Simulation summary

At the HSE06 level, AuCl4I in C2/m shows a calculated band gap of 1.51 eV.